At the DD-PBE0 on HSE06 geometries level, the boron interstitial (B(i)) in monoclinic HfO2 (charge -2, spin 1/2, about C1 symmetry, nucleus: Hf with 7 O at 2.12 to 2.34 Å and 1 B at 2.26 Å, 2.26 Å from the atom with the most spin) (remark: hardly checked against measurements for such a metal; this charge is never the stable one; the orbital term is left out, and may be large; the isotropic part lacks core polarization) shows a Hf-177 isotropic HFCC of 11.6 MHz and a ¹⁷⁷Hf anisotropic hyperfine parameter b (A∥ = a + 2b) of 2.67 MHz.